Computed values

AgInSe2 (R-3m) (-1.5% uniaxial strain along [1-100]) was studied in DFT-PBEsol, where its lowest optical phonon at the zone centre (negative if imaginary) equals 49.70 cm⁻¹. Cd2Au2Ba3As4 (P-3m1) was studied in hybrid DFT (HSE06), where its lowest optical phonon at the zone centre (negative if imaginary) equals 33.60 cm⁻¹. Within PET-OMat-S (machine-learned potential), CuAg2SiSSe3 (Cm) is found to have a lowest optical phonon at the zone centre (negative if imaginary) of 40.89 cm⁻¹. Within EAM (force field), Co3Mo (Pmmn) (remark: doubtful: it relaxed to a cell whose proportions differ from the given one's by over 8%) is found to have a lowest optical phonon at the zone centre (negative if imaginary) of -50.79 cm⁻¹. HgZn2SeTe2 (Imm2) was studied in DFT-PBEsol, where its lowest optical phonon at the zone centre (negative if imaginary) equals 31.36 cm⁻¹, its mean lattice thermal conductivity at 300 K equals 2.921 W/(m K) and its mean lattice thermal conductivity at 300 K with a single isotope of each element equals 2.946 W/(m K). Within hybrid DFT (HSE06), Ga5Rh4Ru (P4/mmm) is found to have a lowest optical phonon at the zone centre (negative if imaginary) of 58.24 cm⁻¹. L12 Pt3V (uniaxial strain ∥ [001]: +3%, transverse dimensions constant) was studied in MEAM (force field), where its lowest optical phonon at the zone centre (negative if imaginary) equals 110.5 cm⁻¹. Within r²SCAN+D3(BJ), Pt3TiS3Se5 (Pm) (cell parameters taken from ZrPt3S3Se5) is found to have a lowest optical phonon at the zone centre (negative if imaginary) of -26.84 cm⁻¹. Within PET-OMAD-S (machine-learned potential), PbGe3 (I-42d) is found to have a lowest optical phonon at the zone centre (negative if imaginary) of 36.29 cm⁻¹. LiCsTeCl6 (P312) (pressure: 8 GPa) was studied in r²SCAN+D4, where its lowest optical phonon at the zone centre (negative if imaginary) equals -64.32 cm⁻¹, its mean electronic relative permittivity equals 3.836, its long-wavelength refractive index (mean over directions) equals 1.959 and its birefringence (extraordinary less ordinary index) equals -0.023. BaCo2SbAs (I4mm) was studied in DFT-PBEsol, where its lowest optical phonon at the zone centre (negative if imaginary) equals 92.61 cm⁻¹. MoW4C4 (I4/m) (cell parameters taken from Ta4MoC4) was studied in hybrid DFT (HSE06), where its lowest optical phonon at the zone centre (negative if imaginary) equals 43.89 cm⁻¹. Within MACE-MPA-0 (machine-learned potential), PbAg2SiTe4 (I-42m) (cell parameters taken from Ag2CdSiTe4) is found to have a lowest optical phonon at the zone centre (negative if imaginary) of -27.17 cm⁻¹. AlGa4InSb6 (P3m1) (uniaxially strained by -3% along [11-20]) was studied in SOGGA, where its lowest optical phonon at the zone centre (negative if imaginary) equals 24.40 cm⁻¹. Within PET-OMAD-S+D3(BJ) (machine-learned potential), K4HCl2Br (P2/m) is found to have a lowest optical phonon at the zone centre (negative if imaginary) of 47.13 cm⁻¹. AgNiY (Cmcm) was studied in DFT-PBEsol, where its lowest optical phonon at the zone centre (negative if imaginary) equals 92.91 cm⁻¹, its electron-phonon coupling constant λ equals 0.279 and its electrons' mean free path at 300 K equals 6.931 nm. In2Te5 (I4/m) (-3% (001) biaxial strain) was studied in DFT-PBEsol, where its lowest optical phonon at the zone centre (negative if imaginary) equals 36.45 cm⁻¹. GaPtSc (P63/mmc) (cell parameters taken from TiPtGa) was studied in DFT (r2SCAN), where its lowest optical phonon at the zone centre (negative if imaginary) equals 94.97 cm⁻¹. NbCu (P4/mmm) was studied in DFT-PBEsol, where its lowest optical phonon at the zone centre (negative if imaginary) equals 181.0 cm⁻¹. SnAuY (P63mc) was studied in MACE-MPA-0 (machine-learned potential), where its lowest optical phonon at the zone centre (negative if imaginary) equals 63.88 cm⁻¹. Zn4HgSSe4 (R3m) (+1% (10-10) biaxial strain) was studied in hybrid DFT (HSE06), where its lowest optical phonon at the zone centre (negative if imaginary) equals 26.41 cm⁻¹. CsKPdGe2 (P-6m2) (-1% biaxial strain in the (10-10) plane) was studied in PET-OMAD-S (machine-learned potential), where its lowest optical phonon at the zone centre (negative if imaginary) equals 17.54 cm⁻¹. Within DFT (r2SCAN), HgCdS2 (R3m) is found to have a lowest optical phonon at the zone centre (negative if imaginary) of 20.33 cm⁻¹. Within PET-OMat-S (machine-learned potential), half-Heusler PdTiGe (-1.5% (110) biaxial strain) is found to have a lowest optical phonon at the zone centre (negative if imaginary) of 202.8 cm⁻¹.